Calculated properties

r2SCAN gives Al7P4Sb3 [R3] (-3% biaxial strain in the (11-20) plane) a computed band gap of 1.13 eV.
GW (G₀W₀@r2SCAN) predicts that Ag2SSe3SiZn [Cm] (ε_biax = +2.4% in the (001) plane, all other strains zero) has a computed direct band gap of 1.774 eV.
optB88-vdW gives MnTe4Ti [C2/m] (under 2 GPa) a net spin moment of 0.54 μB/atom.
HSE06+D3 gives C4H4S2 [P2_1] a computed direct band gap of 2.917 eV.
HSE06+D3 gives C7H7NO3Te [P-1] a ρ of 2.252 g/cm3, a mean nearest-neighbour distance of 1.220 Å, a cell parameter a of 6.437 Å, a lattice parameter b of 7.680 Å, a unit-cell parameter c of 8.459 Å and an average distance from the Te site to its first coordination shell of 1.863 Å.
PBEsol predicts that CrCo2NiN [P4/mmm] (remark: without LO-TO splitting) has a top zone-centre optical mode of 684 cm⁻¹.
HSE06+D3 gives C18H10I2N2 [P2_1/c] a computed direct band gap of 2.958 eV and a reciprocal of the direction-averaged inverse hole effective mass of 2.315 mₑ.
MACE-MPA-0 (machine-learned potential) gives Fe3Ir [P63/mmc] a formation enthalpy of 0.05 eV per atom.
r2SCAN gives CdH10K6Zn [I-42m] ((001) biaxial strain, ε = +2%) a reciprocal of the direction-averaged inverse hole effective mass of 2.165 mₑ, an E_strain of 0.993 meV atom⁻¹ and a mean in-plane stress σ∥ (positive = tensile) of 0.546 GPa.
PBEsol gives LuSiO [R-3m] a computed band gap of 0.62 eV.
r2SCAN gives Ba2NbO6Y [Fm-3m] (ε_biax = +2.4% in the (001) plane, all other strains zero) a minimum optical phonon frequency ω_min at the Γ point (imaginary modes negative) of -66.07 cm⁻¹.
PBEsol gives CoGe4Pt7 [Pm] a min. Pt–1NN distance of 2.444 Å and a longest Pt bond length in the first coordination shell of 3.217 Å.
DSH predicts that C10H8N2S2 [P2_1/c] (under 6 GPa) has a computed band gap of 3.88 eV.
MACE-MPA-0 (machine-learned potential) gives C3Hf2Nb2 [R3m] a minimum optical phonon frequency ω_min at the Γ point (imaginary modes negative) of 69.06 cm⁻¹.
rev-vdW-DF2 predicts that Ag2N2C2SO [Pm] has a conduction-band effective mass of 0.76 mₑ.
r2SCAN predicts that Mg2Se5TeZn4 [Cm] has a reciprocal of the direction-averaged inverse hole effective mass of 0.383 mₑ.
r2SCAN predicts that Al3Hf3Pd2 [P-62m] has a cell volume per atom of 18.2 Å³/atom.
PET-OMat-S (machine-learned potential) predicts that Fe5Ga4Si [P4/mmm] has a cell volume per atom of 11.8 Å³/atom.
PBEsol+SOC predicts that PuRu [Pm-3m] (+2.4% axial strain along [110] at fixed cross-section) (remark: doubtful) has a net spin moment of 1.93 μB/atom.
SevenNet-0 (machine-learned potential) predicts that Ca4Hf3O12Ru [P4/mmm] has a minimum optical phonon frequency ω_min at the Γ point (imaginary modes negative) of -145.7 cm⁻¹.
PET-OMAD-S (machine-learned potential) predicts that Mg4S2SeTe [P-4m2] has a K0 of 47 GPa.
PBEsol predicts that MgPb4S3Se2 [I4mm] (shear strain of +4.5% between the [100] and [001] directions) has a conduction-band effective mass of 0.26 mₑ.
PBEsol gives F6MnTi [Fm-3m] a K0 of 82 GPa.
DD-r2SCANH gives Bi2CsO5Rb [P1] a computed direct band gap of 2.934 eV.
MACE-MPA-0 (machine-learned potential) predicts that CoMo2Ni [P4/mmm] has a Voigt–Reuss–Hill shear modulus of 94.52 GPa, a Hill Young's modulus EH of 251.6 GPa, a single-crystal elastic constant C11 of 318.5 GPa, a single-crystal elastic constant C12 of 231.9 GPa, a single-crystal elastic constant C13 of 183.4 GPa and a single-crystal elastic constant C33 of 400.1 GPa.
HSE06 predicts that La3Pt3InGaSn [Pm] (-1.5% biaxial strain in the (100) plane) has a computed band gap of 0.00 eV.
HISS predicts that Cr4Ta5W [P4/mmm] (under 3 GPa) has a computed band gap of 0.00 eV.
HSE06 gives Nb2TaIrO8 [Imm2] a computed band gap of 0.00 eV.
PBE0 gives O6ScSr2Ta [P4/mmm] ([001] axis strained uniaxially by +1.5%) a computed direct band gap of 3.628 eV.
PBEsol gives Cs2IrO6Rb [Fm-3m] (remark: without LO-TO splitting) a top zone-centre optical mode of 782 cm⁻¹.
LDA predicts that B2FeIrSc [I-4m2] has a net spin moment of 0.09 μB/atom.
SevenNet-l3i5 (machine-learned potential) gives Ge3Nb2Si3Ta [C2] a cell volume per atom of 15.6 Å³/atom.